DFT (PBE) gives CaHg5 (F-43m) (on the lattice of CaGa5) an average nearest-neighbour interatomic distance of 2.956 angstrom and a d_avg (Hg site to first-shell neighbours) of 3.003 angstrom.
PET-OMAD-S (machine-learned potential) predicts that a free-standing 2D crystal of niobium(IV) sulfide (NbS2) (+1.5% biaxial strain in its plane) has an energy difference ΔE with respect to the unstrained lattice of 4.217 meV atom⁻¹ and a mean in-plane 2D stress (positive = tensile) of 1.377 N/m.
DFT (PBEsol) predicts that Ta2NbN3 (P-6) (+1% biaxial strain in the (10-10) plane) has a mean atomic volume of 11.4 Å³ per atom.
DFT (PBEsol) gives Pb3CdS4 (R-3m) a mean atomic volume of 24.1 Å³ per atom.
PET-OMat-S (machine-learned potential) predicts that Gd1 Ir4 Mg1 (F-43m, cubic) has a lowest ω_opt(Γ) (< 0 if imaginary) of 27.96 cm⁻¹.
DFT (PBE) predicts that L12 NiAu3 (+3% uniaxial strain along [110], other dimensions held) (remark: doubtful) has a density of states within about 0.2 eV of the Fermi energy of 0.657 states/eV per atom and an average v_F of 4.697 10⁵ m/s.
Experiment gives Zr2CIn (P63/mmc) a bulk modulus of 127 GPa (MAX phase). SevenNet-0 (machine-learned potential) predicts that Zr2CIn MAX phase (P63/mmc) has a B_0 of 120 GPa.
DFT (PBEsol) predicts that Li5AgO2S (P4/mmm) (+1.5% uniaxial strain along [100]) has a m_h* (harmonic average over directions) of 1.116 m_0, an energy difference ΔE with respect to the unstrained lattice of 0.608 meV atom⁻¹ and an applied uniaxial stress (σ > 0 for tension) of 1.280 GPa.